Computed values

cubic Np (Im-3m) was studied in HSE06 hybrid DFT, where its calculated band gap equals 0.00 eV. Experimentally, Np (phase not stated) has a band gap of 0 eV (metallic, no gap). Within HISS, tetragonal VMnAl2 (P4/mmm) is found to have a calculated band gap of 0.00 eV. Within PBEsol+DMFT, Co6PtPd (Cm) is found to have a calculated band gap of 0.00 eV. Within HSE12, rock-salt CaO (Fm-3m) is found to have a calculated band gap of 5.83 eV. In experiments on CaO (Fm-3m), the band gap is 6.9 eV (direct, from optical data).